DFT results

## clean AlAs (110), reaction Zn (adatom) + Al (top layer) → Zn (top layer) + Al (adatom) (an adatom's exchange into the top layer), surface cell area 1.36 nm²
HSE06-D3(BJ)//r2SCAN+rVV10 results
remark: not checked against measurements
energy of the products relative to the reactants: 0.86 eV
reaction energy into the product at the optimal site identified: 0.11 eV